Simulation summary

YAlN<sub>2</sub> in I-42d, No. 122 | DFT (r2SCAN) | volume: 12.8 Å³ per atom
Zn<sub>2</sub>TeO<sub>3</sub>F<sub>2</sub> in P-1, No. 2 | a learned potential, on a structure that the potential relaxed and DFT didn't | volume by a learned potential, on a structure that it relaxed and DFT didn't: 13.79 Å³ per atom | formation energy by a learned potential, on a structure that it relaxed and DFT didn't: -1.857 eV per atom | energy above rivals by a learned potential, on a structure that it relaxed and DFT didn't: 61 meV per atom
LiTl3Bi in I4mm | r²SCAN+rVV10 | width of the hyperbolic range of photon energy: 0.00 eV | chroma C*: 0.00 | lightness L*: 89 | redness a*: 0.00 | yellowness b*: 0.00 | least plasma energy over polarisations: 4.40 eV
SrMg<sub>2</sub>Sb<sub>2</sub> in P-3m1, No. 164 | DFT (r2SCAN) | density-of-states mass of the electrons: 1.14 mₑ | electron mass in the lightest direction: 0.24 mₑ | electron mass in the heaviest direction: 1.40 mₑ | electrons' distance to the next band at their edge: 1.82 eV | density-of-states mass of the holes: 1.18 mₑ | hole mass in the lightest direction: 0.49 mₑ
WMoO<sub>6</sub> in Pc, No. 7 | r²SCAN, of the electrons alone, at long wavelengths | birefringence: 0.372 | refractive index: 2.344
Ca<sub>5</sub>Sb<sub>2</sub>O<sub>2</sub> in P4/mmm, No. 123 | r²SCAN+rVV10 | mean mass of the heavier carrier: 0.32 mₑ
Sr(N<sub>3</sub>)<sub>2</sub> in I4/mmm, No. 139 | hybrid DFT (HSE06) | theoretical least direct gap: 4.13 eV
GeOsS in Pmn2<sub>1</sub>, No. 31 | hybrid DFT (HSE06) | theoretical band gap: 0.98 eV
Ba3I5Cl in Amm2 | r²SCAN+rVV10 | static dielectric constant: 9.7
BiN in P6<sub>3</sub>/mmc, No. 194 | DFT (r2SCAN) | volume: 17.2 Å³ per atom
KNO<sub>3</sub> in R3m, No. 160 | hybrid DFT (HSE06) | theoretical least direct gap: 5.19 eV | density: 2.08 g/cm³ | energy above competing phases: -133 meV/atom; vs experiment: KNO3 (niter, orthorhombic, Pnma): density 2.1 g/cm³
Mg<sub>2</sub>Ir<sub>3</sub>Ge in P-3m1, No. 164 | isotropic Eliashberg theory in PBEsol | superconducting temperature by isotropic Eliashberg theory: 0.0 K
TlCdAsTe<sub>3</sub> in R3m, No. 160 | DFT (r2SCAN) | volume: 32.7 Å³ per atom
HgBr<sub>2</sub> in P-3m1, No. 164 | r²SCAN+D4 | holes' least distance to the next band, among the states near their edge: 0.00 eV | hole mass in the lightest direction: 0.98 mₑ | hole mass in the heaviest direction: 2.79 mₑ | holes' distance to the next band at their edge: 0.00 eV | mean electron mass within the layers: 0.29 mₑ
KB<sub>2</sub>F<sub>7</sub> in P2<sub>1</sub>2<sub>1</sub>2<sub>1</sub>, No. 19 | a learned potential, on a structure that the potential relaxed and DFT didn't | volume by a learned potential, on a structure that it relaxed and DFT didn't: 13.56 Å³ per atom | formation energy by a learned potential, on a structure that it relaxed and DFT didn't: -3.175 eV per atom | energy above rivals by a learned potential, on a structure that it relaxed and DFT didn't: 7 meV per atom
Na<sub>2</sub>PdCl<sub>4</sub> in C2/m, No. 12 | DFT (r2SCAN) | electronic permittivity by r2SCAN: 3.05